DFT results

According to DFT-PBEsol, the (10-10) facet of rhombohedral Ba2Pt2Al (No. 166) (7.5 Å slab) has a density of states within about 0.2 eV of the Fermi energy of 0.638 states/eV per atom.